Simulation summary

AuScO$_{2}$ (P6$_{3}$/mmc); r²SCAN+U+rVV10; shear modulus: 43 GPa; Young's modulus: 118 GPa
ZrCuSn$_{2}$ (P4/nmm); r2SCAN (remark: −0.56 eV on another face); adsorption energy of H by r2SCAN: 0.095 eV
Cu$_{2}$ZnSiTe$_{2}$Se$_{2}$ (C2), carriers: holes; HSE06 with spin-orbit coupling where it matters, at 300 K; density-of-states mass of the holes in HSE06: 0.43 mₑ
La$_{4}$Ir$_{2}$Cl (R$\bar{3}$m); r2SCAN; bulk modulus: 35 GPa
Y5Al2Te2 (Cmce); r²SCAN+rVV10, for its lowest face; surface energy: 0.60 J/m²; work function: 3.56 eV
Sn$_{3}$GeO$_{5}$ (P2$_{1}$); HSEsol; net magnetic moment: 0.00 μB per atom
Ca12Fe4Al4Zr7GeSi4O48 (P1); r²SCAN+U; largest atomic moment: 3.78 μB; magnetisation: 0.00 T; lead of parallel spins over the best other order: -10 meV per magnetic atom
Pb$_{4}$Bi (R$\bar{3}$m); r2SCAN; formation energy: 0.05 eV per atom
β-HfMo$_{2}$O$_{8}$ (22$\bar{1}$); r2SCAN (remark: perhaps lowered by a distortion); surface energy: 0.66 J/m²
ordered Cd$_{0.5}$Zn$_{0.5}$SnAs$_{2}$ (I$\bar{4}$); r²SCAN+rVV10; elongation of the equilibrium shape: 1.05; flatness of the equilibrium shape: 1; share of the equilibrium shape on its main form of face: 27 %; mean surface energy of the equilibrium shape: 0.76 J/m²; formation energy of a 5 nm particle: -0.052 eV per atom; sphericity of the equilibrium shape: 0.97
K$_{4}$UO$_{5}$ (110) (I4/m), slab: large; the study of adsorption in HSE06+D4 (starting from r²SCAN's structures); adsorption energy of CO by HSE06+D4: -0.55 eV
Fe2VAl (Fm-3m); PBEsol; bulk modulus: 240 GPa